CaAgSeCl in R-3m by TM (remark: doubtful: it includes the strain energy of another functional's geometry) → ΔH_f -1.45 eV/atom
LiTiNO in P-6m2 by DFT (LDA) → V/N 9.7 Å^3/atom